Computed values

Task: estimate the r²SCAN on HSE06 geometries result for a substitutional manganese impurity at the hafnium site in baddeleyite-type HfO2 (charge 0, spin 3/2, about C1 symmetry, nucleus: O with 1 Mn at 1.84 Å and 2 Hf at 2.09 to 2.15 Å, 1.84 Å from the atom with the most spin).
Answer: quadrupole coupling eQVzz/h of ¹⁷O -4.62 MHz and net spin on the atom (in its Voronoi cell) 0.043 electrons